Computed values

With transition-state theory on r2SCAN+rVV10 (no better than guessing on published processes), we obtain for the initial uptake of MoCl5 after the inhibitor thiophene (100 Pa; a full layer wherever it stays) on bare W(110) versus amorphous Si3N4 with 4.3 NH2 and 4.3 NH per nm² (precursor at 10 Pa) (remark: this method missed its lab check on sticking probabilities; first steps on ideal surfaces, not a film's selectivity; one patch of a glass that a learned potential made; the slab has a lower form; this approach missed its lab check on selectivity; uptake on Si3N4 may be too high; uptake on W(110) is rough) a log10 of the ratio of the uptake rate on W(110) to that on Si3N4 at 250 °C of 0.0.